Calculated properties

With r2SCAN+rVV10, we obtain for a surface O atom (bonded to Ir, and to C of the adsorbate; 0.8 Å above the adsorbate-free surface's top heavy atom) beside intact adsorbed benzene on O-covered Ir(111) (0.25 ML, fcc sites, 2×2) (surface coverage 0.98 nm⁻²) (remark: a bond of the surface opens) a d_O-Ir of 1.99 Å and an O–C(ads) bond length of 1.40 Å.